[PBEsol+DMFT] Sc2Mn3Al (R-3m): calculated VBM–CBM gap = 0.00 eV
[HISS] RuAgCu₂, thin (112̄0)-oriented layer, thickness: approx. 8 Å: calculated VBM–CBM gap = 0.00 eV
[HSE06] Mg₅CdS₆ (C2/m, No. 12): calculated VBM–CBM gap = 3.07 eV
[HSE06] wurtzite CuH, (112̄0) face, t_film = 8.5 Å: calculated VBM–CBM gap = 1.76 eV
[BEEF-vdW] Mn3Sn, (10-10) film, about 9 Å thick: calculated VBM–CBM gap = 0.00 eV
[PBEsol] Y3GaSi3 (Imm2), (010) surface, 10.4 Å film: calculated VBM–CBM gap = 0.00 eV
[HSEsol] V₅Al₃ (I4̄m2, No. 119): calculated VBM–CBM gap = 0.00 eV
[revTPSS] Li2Al2Se3S (C2): calculated VBM–CBM gap = 3.25 eV